DFT results

Compound	Symmetry	Case	Theory	Remark	Result
am-HfO2 with a surface F concentration of 6.7 at./nm²	-	Zr atom (bonded to 4 Cl, and to 2 F of the surface) of intact adsorbed ZrCl4, coverage 0.84 per nm²	r2SCAN on r2SCAN+rVV10 geometries	one small patch, and a learned potential made the glass; the surface is metastable, as it has a lower form; a bond of the surface opens	ground-state partial charge on Zr from Bader analysis 2.54 e; net Bader charge of the core-ionized zirconium atom, core-hole charge included 2.48 e; adsorbate Bader electron gain in the core-hole state (overstates charge transfer) 0.30
cubic Sc2O3	Ia-3	Zr on Sc's site next to Zr on Sc's site, charge 0, on the Sc site with 6 O at 2.08 to 2.16 Å, atom: Zr with 6 O at 2.07 to 2.31 Å, part of the defect	r2SCAN	-	ground-state q_Bader(Zr) 2.19 e
ordered Hf0.5Zr0.5O2	Pc, no. 7	Si replacing Hf next to W replacing Hf, polar orthorhombic phase, Hf and Zr in alternate (001) planes, charge +2	r2SCAN	-	Bader partial charge q on one zirconium atom lying 4.4 Å from the defect center 2.67 e
bare, unpassivated (-111) surface of the monoclinic polymorph of ZrO2	-	surface Zr atom (bonded to 6 O, and to O of the adsorbate; 1.2 Å below the adsorbate-free surface's top heavy atom) beside reacted SiMe3(OH) (split into C3H9OSi (on Zr) and H (on O)), coverage 0.75 per nm²	r2SCAN on r2SCAN+rVV10 geometries	other products may be lower	ground-state partial charge on Zr from Bader analysis 2.66 e; net Bader charge of the core-ionized zirconium atom, core-hole charge included 2.71 e
interstitial Zr in amorphous NbN	-	relaxed from the largest voids, mean over sites	r2SCAN	a learned potential made the glass	Bader partial charge of zirconium at rest, not at the saddle point 1.87 e; atoms-in-molecules (AIM) volume of Zr at its stable site 11.8 Å3; m_Zr at the local minimum 0 μ_B; equilibrium distance between Zr and the closest atom 2.16 Å
Ru	P63/mmc, no. 194	(0001) cleavage through a layer of substitutional Zr on Ru sites, 3.95 Zr per nm² or 1 per 4 primitive cells of the plane, neutral cell, cut between atomic planes 2.13 Å apart, with Zr on the relaxed surface after cleaving	r2SCAN	-	Zr Bader charge 1.48 e; shortest Zr-Ru interatomic distance 2.734 Å; Zr height above the topmost host atom 0.40 Å
W(001)/orthorhombic Hf0.5Zr0.5O2/W(001) stack with 6.0 extra O atoms per nm²	-	Zr atom (bonded to 7 O at 2.06 to 2.28 Å; bonded to the added O; 2.7 Å into the orthorhombic Hf0.5Zr0.5O2 from the electrode's outer plane that the polarization points towards) at interstitial O (1.9 Å into the orthorhombic Hf0.5Zr0.5O2 from the electrode's outer plane that the polarization points towards) in a stack	r2SCAN	one small model of the interface; the stack has a lower, rebuilt form; includes a wider rearrangement of the stack	Bader partial charge q of zirconium (ground state) 2.67 e; core-hole-induced increase in on-site electron occupation for bands within about 1 eV of EF 0.68
hydroxylated (0001) slab of hexagonal La2O3 (OH coverage: 10.0 nm⁻²)	-	Zr atom (in C7H12NOZr; bonded to O, N and 5 C, and to 3 O of the surface) of the adsorbed product of the step O-Zr(C5H5)(NMe2)2* + H2O → O-Zr(C5H5)(NMe2)(OH)* + HNMe2 (earlier: ZrCp(NMe2)3 binds at O-H and loses NMe2 as HNMe2), coverage 0.83 per nm²	r2SCAN on r2SCAN+rVV10 geometries	one of several forms of this termination; the surface is metastable, as it has a lower form; the product may have lower forms	ground-state partial charge on Zr from Bader analysis 2.51 e
c-In2O3	-	Ga replacing In next to Zr replacing In, charge +1, on the In site with 6 O at 2.18 Å and the In site with 6 O at 2.13 to 2.23 Å, atom: Zr with 6 O at 2.07 to 2.20 Å, part of the defect	r2SCAN	-	ground-state q_Bader(Zr) 2.65 e